Calculated properties

Calculations on a vacant C site near the SiO2/4H-SiC interface, SiO2 on both polar faces (interface 1 (SiO2 on the silicon face, (0001), of 4H-SiC), 3.8 Å into the 4H-SiC) with r2SCAN (remark: one site in one model; the same calculation in HSE06 missed its lab check) yield a +2/+1 CTL referenced to the 4H-SiC VBM of 0.97 eV, a +1/0 CTL referenced to the 4H-SiC VBM of 1.32 eV, a 0/-1 CTL referenced to the 4H-SiC VBM of 2.09 eV and a -1/-2 CTL referenced to the 4H-SiC VBM of 2.21 eV.